Compound; Space group; System; Theory; Remark; Result
1T-HfTe₂; -; -; rev-vdW-DF2; -; cell volume per atom 30 Å3/atom
TiPtAu; P4/nmm; (110) face, thickness t = 9.5 Å; PBEsol; -; surface energy σ 1.6 J m⁻²
Ti₃Pt; Pm3̄n; Ir substituting for Pt, 1/8 substitution; PBEsol; -; electronic density of states near the Fermi level (within about 0.4 eV) 1.226 states/eV per atom
Co₃Zn; P6̄m2; (112̄0) face, thickness t = 3.8 Å; HSE12s; doubtful: the cells may be in different spin or electronic states, so their differences needn't come from the stated change; net spin moment 1.5 μB/atom
CsKMg2As2; P4mm; -; mBJ; -; orientationally averaged effective hole mass (harmonic average) 0.788 m0
SrTaNO₂; Ima2; -; HSE06; -; cell volume per atom 13 Å3/atom
Hf₂ZrTaS₈; P2/m; -; r2SCAN; -; electronic density of states near the Fermi level (within about 0.4 eV) 0.271 states/eV per atom
CaRu₂BSn₂; P4/mmm; -; r2SCAN; -; calculated VBM–CBM gap 0.0 eV
AlB₂; P6/mmm; -; r2SCAN+SOC; -; electronic density of states near the Fermi level (within about 0.4 eV) 0.100 states/eV per atom
CoNi3Cu4; Cmm2; neutral Cu-on-Co antisite, 32-atom cell, from the pure elements; optPBE-vdW; doubtful: it includes the strain energy of another functional's geometry; E_form -0.4 eV
NaZr₂AsTe₂; R3̄m; Ta substituting for Zr, 1/8 substitution; PET-OMAD-S (machine-learned potential); -; substitution energy 2.1 eV
SrWGaO₅; C2/c; -; PBEsol; without LO-TO splitting; highest-frequency Γ mode without LO–TO splitting 790 1/cm